Computed values

compound  space group  system  method  remark  result
HNEt2 adsorbed on bare RuAl(110)  -  adsorbed as the whole molecule, 1.00 per square nanometre  r2SCAN+rVV10  -  surface distortion energy 0.12 eV; E_def(adsorbate) 0.28 eV; interaction energy of the deformed adsorbate and surface -1.90 eV; non-local van der Waals contribution to the adsorption energy -0.50 eV
cation-deficient wurtzite Al0.75Sc0.25N with 2.08% of cation sites vacant to compensate Zr on 6.25% of cation sites  -  (0001)-oriented film at +3% biaxial strain, single Al32Sc12Zr3N48 special quasirandom structure  r²SCAN  not checked against measurements  c-axis longitudinal acoustic velocity with piezoelectric stiffening 8.17 km s⁻¹
NH(ads) on Ni(111)  -  in-plane cell area 0.85 nm²  r2SCAN+rVV10//rev-vdW-DF2  not checked against measurements  E_f per adsorbate at 1.2 nm⁻² (average, referenced to NH3(g) and H2(g)) -0.22 eV; E_f per adsorbate at 4.7 nm⁻² (average, referenced to NH3(g) and H2(g)) -0.28 eV; E_f per adsorbate at 9.4 nm⁻² (average, referenced to NH3(g) and H2(g)) 0.04 eV
amorphous SiO2 with a surface OH density of 4.1 nm⁻²  -  band of the antisymmetric C-H stretch of CH3 bonded to C (2 modes per cell) at the reacting site after the step O-H* + Si(nPr)Cl3 → O-Si(nPr)Cl2* + HCl, in-plane cell area of 1.5 nm²  r2SCAN+rVV10  not checked against measurements; one small patch, and a learned potential made the glass; the product may have lower forms  infrared intensity per cell for polarization perpendicular to the surface 18 km/mol
beta-Ga2O3  C2/m  Ge on Ga's site next to a vacancy of O, charge +1, on the O site with 3 Ga at 1.84 to 1.94 Å and the Ga site with 4 O at 1.84 to 1.87 Å, atom: Ge with 3 O at 1.82 to 1.85 Å and 1 Ga at 2.58 Å, part of the defect  r²SCAN  -  net Bader charge on Ge in the ground state 1.53 e
gas-phase dissociative ionization e⁻ + Hf(NMe2)(OEt) → Hf(OEt) + NMe2⁺ + 2 e⁻  -  -  ωB97M-V//ωB97X-D3(BJ)  not checked against measurements; a ground state's spin is unsure; the ion is taken intact, though it has a lower isomer  thermochemical onset at 0 K 12.64 eV
diamond cubic Si  Fd-3m  Te on Si's site next to a vacancy of Si, net spin 1 μB at charge +1 and 2 μB at charge 0  HSE  the spin is unsure  charge-state transition level (+/0) referenced to the VBM 0.51 eV; charge-state transition level (+/0) under the CBM 0.63 eV
dissociation of adsorbed CoH(PF3)2 into adsorbed Co(PF3)2 and H on the Al/Co-terminated CoAl(110) surface  -  -  harmonic transition-state theory on optB88-vdW//rev-vdW-DF2  the same calculation in rev-vdW-DF2 missed its lab check on barriers; the saddle has no imaginary mode on a rigid slab  log10 of the forward rate constant in s⁻¹ at 200 °C 10.6; log10 of the forward rate constant in s⁻¹ at 300 °C 10.9; log10 of the forward rate constant in s⁻¹ at 400 °C 11.2; log10 of the backward rate constant in site⁻¹ s⁻¹ at 300 °C and unit coverages 8.4
2,2,6,6-tetramethyl-3,5-heptanedione (enol) adsorbed on β-Si3N4(0001) with 6.0 NH2 and 6.0 NH per nm²  -  adsorbed as the whole molecule, 0.67 per square nanometre  r2SCAN+rVV10  not checked against measurements  adsorption energy (negative if bound) -0.73 eV
gas-phase dissociative ionization e⁻ + AlMe(Me-amd) → Al(Me-amd) + CH3⁺ + 2 e⁻  -  Me-amd: N,N'-dimethylacetamidinato  B2GP-PLYP-D3(BJ)//ωB97X-D3(BJ)  not checked against measurements  thermochemical onset at 0 K 11.79 eV
gaseous ZrCpH3⁺  -  doublet, rearranged, cation of: (cyclopentadienyl)trihydridozirconium  ωB97X-D3(BJ)  -  d_min(Zr–C) 2.379 Å; d_min(Zr–H) 1.814 Å
otherwise clean Si(001)-2×1 with one P atom substituted at the nearest equivalent top-layer site that is not bonded to the site  -  reaction SiH3* → SiH2* + H* (decomposition of an adsorbed fragment; the group's H moves to a surface Si atom that is three or more bonds from its site, and its Si atom bonds to a surface Si atom that is two bonds from its site) at the two atoms of one dimer (Si-SiH3 and Si-H), A = 2.36 nm² per surface cell  transition-state theory on r2SCAN+rVV10  this method missed its lab check on barriers; a bare dimer is flat rather than buckled in some state  base-10 logarithm of the barrier-crossing rate constant in s⁻¹ at 400 °C 6.1; base-10 logarithm of the barrier-crossing rate constant in s⁻¹ at 600 °C 7.6; base-10 logarithm of the barrier-crossing rate constant in s⁻¹ at 800 °C 8.5; base-10 logarithm of the barrier-crossing rate constant in s⁻¹ at 1000 °C 9.2
gaseous HfH2F2⁺  -  doublet, rearranged, cation of: difluorodihydridohafnium  ωB97X-D3(BJ)  -  d_min(Hf–H) 2.401 Å; d_min(Hf–F) 1.844 Å
HCO* ⟶ CH* + O* at the Si-terminated (011) facet of PtSi (lattice constants b < a < c)  -  -  harmonic transition-state theory on rev-vdW-DF2  this method missed its lab check on barriers; the surface itself rearranges  log10 of the backward rate constant in site⁻¹ s⁻¹ at 300 °C and unit coverages 3.9
amorphous InGaZnO_x (In/Ga/Zn molar ratio 1/2/1)  -  O atom (bonded to 1 In, 1 Ga and 2 Zn; 3.18 Å from the defect) at an O vacancy holding two H (charge +2; as one H on metal and a hydroxyl; the missing O was bonded to 1 In, 2 Ga and 1 Zn; nearest metals Zn at 1.8 Å, In at 2.0 Å, Ga at 2.4 Å, Ga at 2.8 Å and Ga at 3.2 Å)  r²SCAN  not checked against measurements; a learned potential made the glass; includes a lasting rearrangement of the glass; without the cell's charged background, about 0.2 eV higher per unit of positive charge; with the core hole its sign may differ  initial-state ΔBE(O 1s) vs. the O mean in the defect-free film -0.06 eV; defect-induced initial-state shift in the O 1s binding energy of the same atom 0.21 eV
gas-phase electron-impact dissociative ionization e + SbH2(NCO) → SbH2⁺ + NCO + 2e  -  -  B2GP-PLYP-D3(BJ)//ωB97X-D3(BJ)  not checked against measurements  thermochemical onset at 0 K 11.90 eV
a-ZrSiO4  -  reaction Zr-O + H2O → Zr-OH + H-O of one molecule with one Zr-O bond, for one representative 2.12 Å Zr–O bond, attacked Zr coordinated by 7 O, leaving O by 3 Zr, at 109° and 132° to the breaking bond  PBE0-D3(BJ) on r2SCAN+rVV10 geometries  barely checked against measurements; a learned potential made the glass; other bonds change too; probably about 0.2 eV too low, to judge by coupled cluster on molecules; the search is unsure in glasses with a metal; the attacked bond doesn't fully break; includes a lasting rearrangement of the glass  TS energy (relative to the isolated molecule and bare glass) 1.18 eV
amorphous indium-gallium oxide (1:1 In:Ga)  -  In atom (bonded to 5 O at 2.08 to 2.21 Å), quenched structure 3, no defects  r²SCAN  such values missed their lab check, which had only other elements; a learned potential made the glass  ¹¹⁵In quadrupolar coupling constant C_Q -148 MHz; electric field gradient asymmetry parameter 0.58
pristine Pt(111)  -  butanal adsorbed, A = 1.07 nm² per cell  transition-state theory on rev-vdW-DF2//r2SCAN+rVV10  this method missed its lab check on desorption; its electronic state is in doubt  Arrhenius activation energy of molecular desorption at 250 °C 0.59 eV; log10 k_des (k_des in s⁻¹) for desorption of the intact molecule at 150 °C 11.2; log10 k_des (k_des in s⁻¹) for desorption of the intact molecule at 250 °C 12.6
InGaZnO4 (amorphous, low density, 5.24 g/cm³)  -  Zn atom (bonded to 5 O; 2.54 Å from the defect) at an O vacancy (charge +2; the missing O was bonded to 2 In and 2 Zn; nearest metals In at 2.4 Å, Zn at 2.4 Å, Zn at 2.5 Å, In at 2.7 Å and Ga at 3.4 Å)  r²SCAN  not checked against measurements; a learned potential made the glass; without the cell's charged background, about 0.2 eV higher per unit of positive charge; with the core hole its sign may differ  initial-state ΔBE(Zn 1s) vs. the Zn mean in the defect-free film 0.21 eV; defect-induced initial-state shift in the Zn 1s binding energy of the same atom 0.20 eV
hcp cobalt  P6_3/mmc  Cu_{Co} defect  RPBE  this method missed its lab check  ΔEf at a hydrostatic volume change ΔV/V0 = -1.5% 20 meV; ΔEf at a hydrostatic volume change ΔV/V0 = +1.5% -20 meV; E_f(ε) − E_f(0) for biaxial strain ε = -2% in the (001) plane 32 meV; E_f(ε) − E_f(0) for biaxial strain ε = +2% in the (001) plane -44 meV; change in defect formation energy at -1% strain under uniaxial stress along [100] 5 meV; change in defect formation energy at +1% strain under uniaxial stress along [100] -6 meV
bare Ru(0001) surface  -  C atom (bonded to 3 H and Si; one of 6 alike) of intact adsorbed SiMe3(NHSiMe3), coverage 0.99 × 10¹⁴ cm⁻²  PBEsol ΔSCF on r2SCAN+rVV10 geometries  not checked against measurements; at best metastable, as a reacted form is lower; the hole is probably overscreened in this small cell; a charge-transfer final state, so the main line may lie higher  core-level C 1s binding-energy shift (relative to C bonded to 3 H and Si in gaseous SiMe3(NHSiMe3), after adding the adsorbate-free surface's work function) 0.14 eV
gaseous RuF6  -  name: ruthenium hexafluoride  r2SCAN-D4//ωB97X-D3(BJ)  the singlet is spin-contaminated, so the true gap is probably about twice this  singlet–triplet splitting ΔEST (singlet minus triplet, no ZPE) 0.30 eV
gaseous Si(O)Me⁺  -  singlet, cation of: methyloxosilicon  ωB97X-D3(BJ)  -  Hirshfeld atomic charge of Si 0.98 e; Hirshfeld atomic charge of O -0.28 e; Hirshfeld charge of the methyl ligand 0.30 e